formula  symmetry  case  method  remark  result
niobium disilicide (NbSi2)  P6_222, no. 180  Pt incorporated on the Nb sublattice, Δμi ≤ 0 and vacancy E_f ≥ 0 as the only bounds on the rich limits, no limits from other compounds  PBEsol on r2SCAN geometries  not checked against measurements  solution energy of Pt under Nb-rich conditions, relative to bulk Pt 1.66 eV; solution energy of Pt under Si-rich conditions, relative to bulk Pt -0.31 eV
interstitial Co in amorphous ZrSiO4  -  charge +1, Fermi level at the gap centre, ⟨lowest-energy site⟩ averaged over the simulation cells  PBEsol on r2SCAN geometries  not checked against measurements; a learned potential made the glass  solution energy with respect to elemental bulk Co 1.45 eV; E_sol vs. isolated Co atom -4.37 eV
tantalum diboride (TaB2)  P6/mmm, no. 191  Au in an interstitial position  PBEsol on r2SCAN geometries  not checked against measurements; it pushes an atom of B off its site  Au defect formation energy (reference: elemental bulk Au) 8.94 eV
TiSi2O6 in the amorphous state  -  one He atom, at the minimum-energy site of one simulation cell, centre 2.87 Å from the closest atom of the guest-free glass, closest contact He···O = 3.11 Å  r2SCAN+rVV10  not checked against measurements; a learned potential made the glass; bonds of the glass change; counted from a lower form of the glass  gas insertion energy E_ins (w.r.t. the free gas, negative for binding) -0.05 eV; zero-point energy correction to the solution energy 0.01 eV
dimolybdenum nitride (Mo2N)  I4_1/amd, no. 141  Ge incorporated on the Mo sublattice  optB86b-vdW on r2SCAN geometries  not checked against measurements; the host's order may not be its lowest; the perfect host can distort, which makes this less sure; may not be converged with the cell's size  Ge impurity formation energy, referenced to bulk Ge and bulk Mo 1.30 eV
Mo3Al  Pm-3n, no. 223  Nb incorporated on the Al sublattice, Δμi ≤ 0 and vacancy E_f ≥ 0 as the only bounds on the rich limits, no limits from other compounds  PBEsol on r2SCAN geometries  not checked against measurements  solution energy of Nb under Mo-rich conditions, relative to bulk Nb 0.71 eV; solution energy of Nb under Al-rich conditions, relative to bulk Nb 1.67 eV
niobium nitride (NbN)  P-6m2, no. 187  O in an interstitial position, energetically preferred site, O with 3 Nb and 6 N neighbors, referenced to O2 gas  r2SCAN meta-GGA  not checked against measurements  dissolution energy neglecting zero-point vibrations 0.16 eV; zero-point-corrected energy of solution ΔE_sol 0.24 eV
hafnium diboride (HfB2)  P6/mmm, no. 191  Be incorporated on the Hf sublattice  r2SCAN meta-GGA  not checked against measurements; may not be converged with the cell's size  Be impurity formation energy, referenced to bulk Be and bulk Hf 4.36 eV